crystal  space group  system  method  remark  result
unsupported (110) nanosheet of 10 cation layers taken from cubic rock-salt ZnO (Fm-3m)  -  adsorbate-free  r2SCAN on r2SCAN+rVV10 geometries  not checked against measurements  specific surface energy (mean of both faces) 1.76 J m⁻²; E − E_bulk(wurtzite, P63mc) 484.9 meV per cation; energy of the crystal that it was cut from relative to the bulk wurtzite (P63mc) phase 203.3 meV per cation; absolute vacuum-level difference between the two surfaces 0.00 eV
amorphous Al2O3 with 7.2 OH/nm²  -  GeH4 adsorbed, simulation cell cross-section 1.11 nm²  transition-state theory on optB88-vdW//r2SCAN+rVV10  not checked against measurements; includes a surface proton's move; one patch of a glass that a learned potential made; the slab has a lower form  Arrhenius parameter Ea of molecular desorption at 250 °C 0.32 eV; common logarithm of k_des in s⁻¹ for the molecularly adsorbed species leaving intact at 150 °C 10.6; common logarithm of k_des in s⁻¹ for the molecularly adsorbed species leaving intact at 250 °C 11.4; common logarithm of k_des in s⁻¹ for the molecularly adsorbed species leaving intact at 350 °C 11.9; common logarithm of k_des in s⁻¹ for the molecularly adsorbed species leaving intact at 450 °C 12.2
C  Fd-3m  S on C's site, in the growth that favours it most, with chemical potentials relative to the elements of 0 eV for S and 0.12 eV for C  r2SCAN with HSE06 band edges  not checked against measurements  formation energy at the VBM for charge state +1 7.41 eV; formation energy at the VBM for charge state 0 11.13 eV; formation energy at the VBM for charge state -1 16.09 eV; defect formation energy at mid-gap 10.06 eV
amorphous TiO2 with 4.1 OH/nm²  -  reaction [C2H3O2]* + Ru(tmm)(CO)3 → [C2H3O2]Ru(tmm)(CO)2* + CO (Ru(tmm)(CO)3 = tricarbonyl(trimethylenemethane)ruthenium) at a full inhibitor layer of acetic acid (bound by AcOH + OH* → C2H3O2* + H2O; 4.1 per nm²), less one molecule per cell,, simulation cell cross-section 1.46 nm²  r2SCAN+rVV10  an unconfirmed saddle; one patch of a glass that a learned potential made  length of the reacting Ru–O bond in the transition-state structure 2.68 Å; length of the reacting Ru–C bond in the transition-state structure 2.79 Å
acetic acid adsorbed on amorphous HfO2 with 6.7 F per nm²  -  adsorbed as the whole molecule, 0.84 per square nanometre  r2SCAN+rVV10  one small patch, and a learned potential made the glass; the surface is metastable, as it has a lower form; at best metastable, as a reacted form is lower in r2SCAN+rVV10; a bond of the surface opens  surface deformation energy 0.46 eV; adsorbate distortion energy 0.16 eV; interaction energy between the deformed adsorbate and the deformed surface -2.28 eV; ΔEc,nl on adsorption (nonlocal dispersion term) -0.20 eV
Nb–O bond cleavage in NbO(OH)2-ONbO(OH)2 (a cluster model of Nb2O5) by HCl in aqueous solution  -  3 extra explicit H2O, [preassociated etchant] = 1 M, via initial coordination of the entering group to the metal  LC-ωPBE-D3(BJ)/SMD//B3LYP-D4  this method missed its lab check; the metal has fewer neighbors than in many solids, so may react far more easily than its film; the metal may hold too few waters; ωB97M-V's barriers on metals are below measured ones; forms with a further bridge, which can be much lower, were left out  Gibbs energy of activation at 25 °C taken as the largest increase from the reactants or any preceding minimum 54.7 kJ mol⁻¹; log10 of the Eyring rate constant per bond (s⁻¹) at 25 °C and 1 M preassociated etchant 3.2
α-cristobalite SiO2(101) with single silanols (one OH per surface Si) at 4.9 per nm²  -  reaction Hf-O-H* + LaCp3 → Hf-O-La(C5H5)2* + CpH (next cycle's ligand exchange; following O-H* + HfCl4 → O-HfCl3* + HCl and then O-HfCl3* + H2O → O-HfCl2(OH)* + HCl and then O-HfCl2(OH)* + H2O → O-HfCl(OH)2* + HCl and then O-HfCl(OH)2* + H2O → O-Hf(OH)3* + HCl; the grafted Hf is bonded to one O and one OH of the surface), periodic surface cell, 1.63 nm²  RPBE//r2SCAN+rVV10  not checked against measurements  reactant adsorption energy (negative if bound) 0.18 eV; reaction energy after desorption of the gaseous product, relative to the separated reactants 0.05 eV; E(separated products, best site found) − E(separated reactants) -0.37 eV; reaction energy ΔE, separated reactants → adsorbed products (before desorption) 0.06 eV; desorption energy of the gas-phase product -0.01 eV
the gas-phase protolysis TaCl5 + N2H4 → Ta(NH2NH)Cl4 + HCl  -  -  ωB97M-V//ωB97X-D3(BJ)  this method missed its lab check on activation energies  enthalpy of the singlet transition state for step 1 of 2 relative to the separated reactants at 298 K -8.9 kJ mol⁻¹
T-phase (P42/nmc) ZrO2 (110) film with 6 layers of metal ions and vacuum on both sides  -  planes indexed in a 3.6 Å × 3.6 Å × 5.2 Å cell, peroxide-type O adatom coverage of 1 per 26 Å² cell on each face  PBEsol on r2SCAN+rVV10 geometries  not checked against measurements  parent-crystal ΔE vs. bulk monoclinic (P21/c) 78.7 meV per cation
4H-silicon carbide  -  Zr incorporated on the C sublattice, 4H, C(k) site, q = +1, 1 unpaired electron, off-center Zr, phonon-carrier scattering neglected, directionally averaged  HSE06 (partly with r2SCAN force constants) + T-matrix and Boltzmann transport  the same calculation in r2SCAN missed its lab check on dopants that give free carriers; the defect's scattering is probably a little low; leaves out scattering by the defect's spin or reorientation; from a small supercell, whose images affect the defect strongly  phonon thermal conductivity at 300 K and a defect density of 1 × 10¹⁷ cm⁻³ 466 W m⁻¹ K⁻¹; κ_lat(300 K) at a defect concentration of 1×10¹⁸ cm⁻³ 431 W m⁻¹ K⁻¹; kL (300 K, defect conc. 1e19 cm⁻³) 302 W m⁻¹ K⁻¹; κL at 300 K with 1 × 10²⁰ defects/cm³ 140 W m⁻¹ K⁻¹
Ta3Be2  #127  crystal structure from r2SCAN  r2SCAN + Boltzmann transport with a constant mean free path  this method missed its lab check  apparent carrier concentration from the magnitude of the mean Hall coefficient at 295 K 4.18 ×10²² cm⁻³; Hall mobility μH at 295 K per nanometer of mean free path 1.57 cm2/V·s
gas-phase dissociative ionization e⁻ + NiCp → Ni⁺ + Cp + 2 e⁻  -  -  ωB97M-V//ωB97X-D3(BJ)  not checked against measurements; unsure, as CCSD(T) disagrees  thermochemical reaction threshold ΔE(0 K) 10.43 eV
amorphous InGaZnO4 quenched at 3 K/ps  -  O atom (neighbours Ga at 1.88 Å (which has 4 O), Ga at 2.00 Å (3 O), Zn at 2.08 Å (4 O), Zn at 2.30 Å (4 O); 2.47 Å from the defect) at an O vacancy (charge 0; the missing O was bonded to 2 Ga and 2 Zn; nearest metals Ga at 1.5 Å, Zn at 1.8 Å, Zn at 1.9 Å, Ga at 2.4 Å and Zn at 3.5 Å)  r2SCAN with half a core hole  such values missed their lab check; a learned potential made the glass  oxygen K-edge absorption threshold shift ΔE relative to the same atom in the absence of the defect -0.21 eV; E_centroid(with defect) − E_centroid(without defect) for the same atom's O K-edge absorption -0.48 eV
oxygen vacancy near the GeO2/Ge(001) interface  -  0.6 Å into the amorphous GeO2 from interface 1, total charge 0, reaction: Ge-Ge + H2 → Ge-H + H-Ge  HSE06 + transition-state theory with a kT/h prefactor  one path at one site in one model; the bonds that change differ from those named; may include a change elsewhere in the stack; not checked against measurements  lg(kf/s⁻¹), ZPE-corrected, at 125 °C -0.3; lg(kf/s⁻¹), ZPE-corrected, at 400 °C 5.3; log10(k_reverse [s⁻¹]) at 125 °C, incl. ZPE -9.8; log10(k_reverse [s⁻¹]) at 400 °C, incl. ZPE -0.3
ScSi  Cmcm  Sc-Si divacancy  PBEsol + transition-state theory with r2SCAN vibrations  the same calculation in r2SCAN missed its lab check on diffusion in compounds; a lower path may exist  log₁₀ of the defect's own diffusivity parallel to a (cm²/s, not multiplied by defect concentration) at 300 °C -16.4
near-interface oxygen vacancy in a-SiO2/a-InGaZnO4, structural model 2  -  d = 2.9 Å from interface 1 into a-SiO2, local coordination 2 × Si  HSE  one site in one model; a metastable level; the defect moves or rebonds away from this site; includes a wider rearrangement of the stack; not converged with the cell's size; this method missed its lab check  +2/+1 trap level above the valence band edge of amorphous InGaZnO4 2.30 eV; energy from the +2/+1 transition level up to the amorphous InGaZnO4 CBM 0.32 eV; +2/+1 trap level above the valence band edge of amorphous SiO2 3.62 eV; energy from the +2/+1 transition level up to the amorphous SiO2 CBM 3.86 eV